Simulation summary

crystal & space group & system & method & remark & result \\
\hline
second transition state in the aqueous cleavage of the Ge-Ge bond of Ge(GeH3)2(OH)-GeH3 (a cluster model of germanium) by water & - & 3 further explicit waters, in pure water, direct path with no adduct; at this point: H transfer & B3LYP-D4/C-PCM & - & Ge-Ge distance (bond to the leaving group) 4.228 Å; magnitude of the imaginary frequency 664 cm-1 \\
freestanding (001)-oriented film of θ-phase Al$_{2}$O$_{3}$ (C2/m, 6 cation layers thick) & - & indexed on a 11.8 × 2.9 × 5.6 Å cell, 2×1 cell, with 2 HF taken up on each face per 34 Å² cell & r2SCAN+rVV10 & not checked against measurements; sensitive to the arrangement of H & magnitude of the difference between its faces' vacuum levels 0.00 eV; change in ionisation energy from the bare film (from the bulk band edge, mean of both faces) 0.07 eV \\
reaction Hf(N(CH3)2)4* → Hf(CH3NCH2)(N(CH3)2)3* + H* on Hf/N-terminated HfN(100) & - & - & harmonic transition-state theory on RPBE//rev-vdW-DF2 & the program warned about an electronic state; the barrier may be too low, as DFT didn't follow the whole path & log10 of the forward rate constant in s⁻¹ (200 °C) 8.9; log10 of the forward rate constant in s⁻¹ (300 °C) 9.5; log10 of the forward rate constant in s⁻¹ (400 °C) 9.9; log10 of the backward rate constant in s⁻¹ (300 °C, per site at unit coverages) 2.2; log10 of the reaction probability per collision from the gas (300 °C) -13.2 \\
amorphous In-Ga oxide (In:Ga = 1:1) & - & O atom (bonded to 2 In and 1 Ga; 3.60 Å from the defect) at an O vacancy (charge +2; the missing O was bonded to 1 In and 2 Ga; nearest metals Ga at 2.3 Å, Ga at 2.3 Å, Ga at 2.6 Å, Ga at 2.8 Å and In at 3.1 Å) & HSE06 on r2SCAN geometries & such values missed their lab check; a learned potential made the glass & quadrupole coupling C_Q of ¹⁷O 6.31 MHz \\
cubic BAs & F-43m & Cr on B's site & HSE06 & this method missed its lab check on levels & zero phonon line (hole capture at charge -1) 1.31 eV; relaxation energy (hole capture at charge -1) 0.11 eV; mean phonon energy (hole capture at charge -1) 52 meV; lower bound on the Huang Rhys factor (hole capture at charge -1) 2.1; classical barrier to nonradiative capture (hole capture at charge -1) 3.28 eV; emission peak if radiative (hole capture at charge -1) 1.20 eV \\
adsorbed MoF$_{6}$ on bare Ir(111) & - & coverage 0.98 per nm², intact & rev-vdW-DF2 & partly dissociated, with a bond stretched by over 18% & shortest bond from adsorbate Mo to surface Ir 2.40 Å \\
bare Ru(0001) surface versus a methylated amorphous SiO$_{2}$ surface used to model SiOCH, with 2.8 Si-CH$_{3}$ and 1.4 OH per nm² & - & initial uptake of bis(ethylcyclopentadienyl)ruthenium after the inhibitor 2,2,6,6-tetramethyl-3,5-heptanedione (enol) (100 Pa; a layer with a one-molecule gap in each cell wherever it stays), precursor at 10 Pa & transition-state theory on r2SCAN+rVV10 (no better than guessing on published processes) & this method missed its lab check on sticking probabilities; first steps on ideal surfaces, not a film's selectivity; one patch of a glass that a learned potential made; the limits are for a further step that takes 1 s or no time; the slab may have a lower form; this approach missed its lab check on selectivity; uptake on Ru(0001) is rough; uptake on SiOCH may be too high & lower limit of log10 of the uptake rate on Ru(0001) over that on SiOCH (150 °C) 18.8; upper limit of log10 of the uptake rate on Ru(0001) over that on SiOCH (150 °C) 22.8 \\
gaseous ZrCl4(PH3) & - & name: tetrachloro(phosphine)zirconium & ωB97X-D3(BJ) & - & shortest Zr-Cl distance (center to ligand) 2.336 Å; longest Zr-Cl distance (center to ligand) 2.346 Å; Zr-P distance 2.802 Å; smallest Cl-Zr-Cl angle 100 degrees; largest Cl-Zr-Cl angle 117 degrees; smallest Cl-Zr-P angle 79 degrees \\
amorphous In-Ga-Zn-O (In:Ga:Zn = 2:1:3) & - & O atom (neighbours Zn at 1.96 Å (which has 4 O), Zn at 1.98 Å (4 O), Zn at 2.15 Å (4 O), In at 2.22 Å (6 O); H at 2.28 Å; 2.28 Å from the defect) at interstitial H (charge 0; as H on metal; nearest metals Zn at 1.7 Å, In at 2.0 Å, Zn at 2.8 Å, Zn at 2.9 Å and Zn at 3.0 Å) & LAK on r2SCAN geometries & a learned potential made the glass; the structure isn't a minimum in HSE06; this form is never the stable one in HSE06 & net s spin on the atom (in its PAW sphere) 0.005 electrons; net p spin on the atom (in its PAW sphere) 0.143 electrons \\
α-Ga2O3 & R-3c & Si on Ga's site, in the growth that favours it most, with chemical potentials relative to the elements of -2.39 eV for Si and -0.17 eV for Ga & r2SCAN with HSE06 band edges & not checked against measurements & formation energy with Fermi level at valence band top (charge +1) -2.61 eV; formation energy with Fermi level in mid gap -0.29 eV \\
polar o-Hf$_{0.5}$Zr$_{0.5}$O$_{2}$ with 6.25% of the cations replaced by Er and 1.56% of the O sites left vacant as compensation & - & (001) film at +2% biaxial strain, one quasi-random Hf15Zr15Er2O63 cell, single domain, axis 1 the long one and 3 along the polarization as counted from fluorite & PBEsol & not checked against measurements & piezoelectric constant d33,f of a clamped film (along its normal) -5.71 pm/V \\
gaseous CuF(dmap)⁺ & - & cation of: (1-dimethylamino-2-propoxo)fluorocopper & ωB97M-V//ωB97X-D3(BJ) & a ground state's spin is unsure; the ion is at best metastable & ground-state spin multiplicity 3 \\
Si0.5Ge0.5(100)-(2×1), with one Cl on each dimer atom & - & reaction Cl* + SiH4 → H* + SiH3Cl, 1.22 nm² cell & HSE06-D3(BJ)//r2SCAN+rVV10 & r2SCAN+rVV10 missed its lab check on barriers; one random arrangement of the alloy & activation barrier (from the adsorbed state) 1.28 eV; transition-state energy (relative to the separated reactants) 1.10 eV \\
dissociative electron capture by gaseous CH$_{2}$Br$_{2}$ to give CHBr$_{2}$ + H⁻ & - & - & PBE0-D3(BJ)//ωB97X-D3(BJ) & not checked against measurements & thermochemical threshold energy at 0 K 3.37 eV \\
splitting of Si(CH$_{3}$)$_{2}$(OH)–OH (a cluster mimicking low-k organosilica) at the Si–O bond by HF$_{2}$⁻ under aqueous conditions & - & 3 further explicit waters, etchant at 1 mol/L, associative path & ωB97M-V/C-PCM//B3LYP-D4 & this method missed its lab check & Gibbs energy barrier at 25 °C (largest rise from the reactants or any minimum reached first) 71.6 kJ/mol; log10 of the Eyring rate per bond in s⁻¹ (25 °C, 1 mol/L of etchant) 0.2 \\
polar orthorhombic (Pca21) Hf0.5Zr0.5O2 with uncompensated vacancies on 1.56% of the O sites & - & stress-free, one quasi-random Hf16Zr16O63 cell & PBEsol & not checked against measurements & mean static permittivity (at fixed strain) 24.2; mean optical permittivity 5.55; static permittivity along the long axis a (at fixed strain) 21.4; static permittivity along b (at fixed strain) 26.6; static permittivity along the polar axis c (at fixed strain) 24.6 \\
InGaZnO$_{4}$ with an amorphous structure & - & O atom (bonded to 2 In and 2 Zn; 3.12 Å from the defect) at interstitial H (charge +1; as a hydroxyl; nearest metals Zn at 2.3 Å, Ga at 2.5 Å, Zn at 2.6 Å, Ga at 2.7 Å and Zn at 3.4 Å) & r²SCAN & such values missed their lab check; a learned potential made the glass & quadrupole coupling C_Q of ¹⁷O 1.55 MHz; field-gradient asymmetry η 0.35 \\
CuHf$_{2}$Ge$_{4}$ & Cmcm, no. 63 & r2SCAN structure, axes c < a < b & r2SCAN + Boltzmann transport with a constant relaxation time & this method missed its lab check on Hall coefficients for a constant mean free path; a component's sign depends on the scattering that is assumed; so anisotropic that a polycrystal's value can lie far from the mean & ordinary weak-field Hall coefficient at 295 K (negative if electron-like) (field along a) 10.2 ×10⁻¹⁰ m³/C; ordinary weak-field Hall coefficient at 295 K (negative if electron-like) (field along b) -0.739 ×10⁻¹⁰ m³/C; ordinary weak-field Hall coefficient at 295 K (negative if electron-like) (field along c) 8.16 ×10⁻¹⁰ m³/C; ordinary weak-field Hall coefficient at 295 K (negative if electron-like) (averaged over directions) 5.87 ×10⁻¹⁰ m³/C \\
polar orthorhombic (Pca21) HfO2 with Sr on 3.12% of the cation sites and compensating vacancies on 1.56% of the O sites & - & (001) film at -3% biaxial strain, one quasi-random Hf31SrO63 cell, lowest unconstrained path found for polarization reversal in 32 formula units & HSE06 on r2SCAN+rVV10 geometries & not checked against measurements; the path passes a structure below both polar states & switching barrier 31.5 meV per formula unit \\
dissociative electron capture by gaseous Re(O)H to give ReH + O⁻ & - & - & PBE0-D3(BJ)//ωB97X-D3(BJ) & not checked against measurements; includes a large, rough spin-orbit shift; a ground state's spin is unsure & thermochemical threshold energy at 0 K 4.95 eV \\
amorphous In-Ga-Zn-O (In:Ga:Zn = 2:1:2) & - & O atom (bonded to 2 Ga and 2 Zn; 3.50 Å from the defect) at an O vacancy (charge 0; the missing O was bonded to 1 In, 1 Ga and 1 Zn; nearest metals Ga at 1.5 Å, Zn at 1.6 Å, In at 2.2 Å, Zn at 3.3 Å and Zn at 3.4 Å) & LAK on r2SCAN geometries & such values missed their lab check; a learned potential made the glass & quadrupole coupling C_Q of ¹⁷O -3.07 MHz \\
Cu(100) (clean surface) & - & surface Cu atom (bonded to 8 Cu, and to Cl of the adsorbate; level with the adsorbate-free surface's top heavy atom; one of 4 alike) beside reacted MoO2Cl2 (split into ClMoO2 (on Cu) and Cl (on Cu)), coverage 0.99 per nm² & r2SCAN+rVV10 & other products may be lower & shortest bond length Cu-Cu 2.45 Å; longest bond length Cu-Cu 2.61 Å; bond length Cu-Cl (to the adsorbate) 2.45 Å \\
the reaction Al(C2H5)Cl2* → AlCl2* + C2H5* on Al-terminated Al3Ta(110) & - & - & rev-vdW-DF2 & this method missed its lab check; the saddle is mainly another motion than the bond's breaking & activation barrier from the adsorbed reactant 0.66 eV; energy of the transition state relative to the gas-phase reactant -1.41 eV \\
an isolated pair of neutral Sr and Au atoms & - & lowest electronic state found, relative to the separate atoms & scalar-relativistic LDA & not checked against measurements & interaction energy (0.35 Å apart) 10152.4 eV; interaction energy (0.4 Å apart) 6995.3 eV; interaction energy (0.45 Å apart) 4913.4 eV; interaction energy (0.5 Å apart) 3486.3 eV; interaction energy (0.6 Å apart) 1875.6 eV; interaction energy (0.7 Å apart) 1090.6 eV \\
wurtzite-structure ZnO with 66.7% of its cation sites occupied by Mg & - & (0001) film at -1% biaxial strain, one quasi-random Mg32Zn16O48 cell & r²SCAN & not checked against measurements & lattice constant a 3.230 Å; lattice constant c 5.179 Å \\
[Ni(H$_{2}$PO$_{4}$)$_{2}$(H$_{2}$O)$_{4}$] dissolved in water & - & octahedral, triplet, ligand bound by 2 phosphoryl O, protonated at phosphoryl O ×4; ligand, in any protonation state: phosphate & ωB97M-V/SMD//B3LYP-D4 with no outer waters & - & HOMO energy -10.406 eV; LUMO energy (may be a diffuse state) 0.545 eV; continuum solvation energy -195.2 kJ/mol; dipole moment 15.57 D \\
splitting of surface-bound AlCl into adsorbed aluminum and chlorine atoms on W(110) & - & - & RPBE//rev-vdW-DF2 & this method puts whole depositions too far uphill & reaction energy (each species adsorbed separately) 0.25 eV \\
P-4m2 Si$_{3}$Ge doped with 1.5×10²¹ cm⁻³ Al (12.5% of the Ge sites) & - & ordered alloy, periodic array of neutral dopants, at the undoped r2SCAN lattice, no spin-orbit coupling & LAK on r2SCAN geometries & the same calculation in HSE06 missed its lab check & optical effective mass (undoped host with as many holes in rigid bands) 0.389 m_e; unscreened plasma energy (undoped host with as many holes in rigid bands) 2.31 eV \\
bare Pt(111) slab & - & pyridine adsorbed, 1.07 nm² cell & optB88-vdW//r2SCAN+rVV10 & not checked against measurements; its electronic state is in doubt & molecular adsorption energy (negative if bound) -1.42 eV \\
TiN & Fm-3m, no. 225 & free-standing 0.96 nm diameter [100] nanowire, 32 atoms per repeat, as Ti16N16, 300 K, current along the wire & PBEsol on rescaled r2SCAN geometries & not checked against measurements; its moments gain little, and may vanish with more k-points & ballistic conductance 10.6 G₀; ballistic conductance per cross-sectional area 1.16 ×10¹⁵ S/m²; ratio to the bulk's ballistic conductance per area 1.02; ratio to the bulk's conductivity (at the same constant relaxation time) 0.676; share of the ballistic conductance in the majority spin channel 49 % \\
the reaction Ru(OH)* + H* → Ru* + H2O* on Ru(10-11) & - & - & harmonic transition-state theory on r2SCAN+rVV10//rev-vdW-DF2 & the same calculation in rev-vdW-DF2 missed its lab check on barriers; the saddle is only one stage's, and another may be higher; DFT didn't follow the whole path & log10 of the forward rate constant in s⁻¹ (200 °C, per site at unit coverages) -3.6; log10 of the forward rate constant in s⁻¹ (300 °C, per site at unit coverages) -0.8; log10 of the forward rate constant in s⁻¹ (400 °C, per site at unit coverages) 1.2; log10 of the backward rate constant in s⁻¹ (300 °C, per site at unit coverages) 9.7 \\
GaN(0001), with three Cl for every four top Ga atoms & - & etch step *GaCl2 + HF(g) → *GaCl2-F + H (on 1 N) (HF splitting its H-F bond), 1.05 nm² cell & HSE06-D3(BJ)//r2SCAN+rVV10 & not checked against measurements; other bonds change too; the polar slab has an unscreened field; the product isn't quite the equation's & reaction energy (from the separated reactants to the product) 0.54 eV \\